r2SCAN gives the (110) surface of tetragonal RuNi2Cu2Al5 in #123 (film 8.4 angstroms in thickness) a DOS within ~0.2 eV of EF of 0.397 states/eV per atom.
optB88-vdW gives Ag substituting for Zn (site 1 of 2) in La4Zn3Si5 in P-6m2 (1 in 9) a DOS within ~0.4 eV of EF of 0.453 states/eV per atom.
PBEsol gives the (010) surface of orthorhombic RbSnCl3 in #38 (film 19.0 angstroms in thickness) (remark: doubtful: the cells may differ in a second way, such as a distortion that only some of them made, so their differences needn't come from the stated change) an ionization potential (IP) of 5.1 eV.
r²SCAN+D4 gives the (11-20) surface of InSiO3 in P-31m (4.8 Å film) an E_surf of 1.0 J/m^2.
PBEsol predicts that a neutral Al vacancy (site 2 of 3) in Zr2CoAl8 in P4/mmm (33-atom cell, from the pure elements) has a ΔEf of 1.6 eV.
OFR2 predicts that a neutral nitrogen vacancy (next to 6 Ta) in trigonal TaNbN in #164 (24-atom supercell, referenced to the pure elements) (remark: doubtful: it includes the strain energy of another functional's geometry) has a ΔEf of 3.0 eV.
N12 predicts that the (101) surface of tetragonal La2Hf2O5Se2 in #139 (film 12.0 angstroms in thickness) has a calculated energy gap of 1.4 eV.
HSE03 predicts that a neutral Ta-on-Hf antisite in HfTa2C2 in Immm (35-atom cell) has a DOS within ~0.4 eV of EF of 0.277 states/eV per atom.
LDA predicts that platinum-site molybdenum in fct CoPt (on 1 of 16 sublattice sites) (remark: doubtful) has a DOS within ~0.4 eV of EF of 1.332 states/eV per atom, a spin polarisation near the Fermi level of -44.89 %, a net spin magnetisation per cell of 30 Bohr magnetons and a largest on-site spin moment of 1.710 Bohr magnetons.
r²SCAN+SOC predicts that magnesium-site aluminum in tetragonal MgHg2Zn2Te5 in #119 (on 1 of 5 sublattice sites) (remark: doubtful) has a substitution energy E_sub of 1.8 eV.
DD-r²SCANH gives silicon-site copper in orthorhombic BeSiN2 (on 1 of 8 sublattice sites) a calculated largest Eg near the Fermi energy of 4.521 eV, a calculated HOMO-LUMO gap of 2.670 eV, a net spin magnetisation per cell of 3 Bohr magnetons and a largest on-site spin moment of 0.893 Bohr magnetons.
r2SCAN gives monoclinic CoPd2Ni5 in #12 a DOS within ~0.4 eV of EF of 1.092 states/eV per atom, a spin polarisation near the Fermi level of -70.96 % and a largest on-site spin moment of 2.062 Bohr magnetons.
PBEsol gives neutral antisite cobalt on the iron sublattice in tetragonal Fe2Co3 in #139 (25 atoms per supercell) a DOS within ~0.4 eV of EF of 0.906 states/eV per atom, a spin polarisation near the Fermi level of -61.51 %, a net spin magnetisation per cell of 51.12 Bohr magnetons and a largest on-site spin moment of 2.698 Bohr magnetons.
PBEsol gives orthorhombic SrEuAg2Cu2Ge4 in #21 a mass per unit volume of 7.620 g/cm3, a mean NN distance of 2.654 Å, an a-axis length of 6.047 Å, a unit-cell parameter b of 10.46 Å, a lattice constant c of 6.019 Å and a mean separation ⟨d⟩ between strontium and its 16 closest neighbors of 3.320 Å.
HSEsol predicts that the (11-20) surface of trigonal WMoCrC3 in #156 (film 4.3 angstroms in thickness) has an E_vac − EF of 4.5 eV.
LAK predicts that a neutral argon interstitial in tetragonal Zr2Ti2GeSi in #99 (24 atoms per supercell) has a DOS within ~0.4 eV of EF of 0.642 states/eV per atom.